DFT results

According to r²SCAN+rVV10, an F atom (bonded to C, and to Hf of the surface) of intact adsorbed CHF3 on bare m-HfO2(-111) surface (coverage 0.76 per nm²) has a bond length F-C of 1.38 Å, a bond length F-Hf (to the surface) of 2.49 Å and a height above the adsorbate-free surface's top heavy atom of 1.3 Å. According to r²SCAN+rVV10, a surface F atom (bonded to C of the adsorbate; 1.7 Å above the adsorbate-free surface's top heavy atom) beside reacted CH2 (turned into CH2F (with F from the slab, on Al)) on fluorinated α-Al2O3(0001), with 15.3 bridging F per nm² (coverage 0.73 per nm²) (remark: other products may be lower) has a bond length F-C (to the adsorbate) of 1.40 Å. According to r²SCAN+rVV10, an F atom (bonded to C; one of 6 alike) of intact adsorbed hexafluoroacetylacetone (enol) on (111) face of TiN with NH filling all positions of the missing next nitrogen layer (coverage 1.08 per nm²) (remark: an idealized termination; a bond of the surface opens) has a bond length F-C of 1.36 Å and a height above the adsorbate-free surface's top heavy atom of 3.2 Å.